Simulation summary

β-Si3N4 in P63/m, C on Si's site next to P on Si's site, charge 0, spin 1/2, about C1 symmetry, nucleus: N with 1 C at 1.44 Å and 2 Si at 1.75 to 1.76 Å, 1.44 Å from the atom with the most spin by PBEsol on HSE06 geometries -> ¹⁴N Fermi contact hyperfine constant -2.69 MHz, b(¹⁴N) in A∥ = a + 2b 3.41 MHz, e²Qq/h (¹⁴N) -3.03 MHz, spin density integrated over the atom's Voronoi cell 0.074 electrons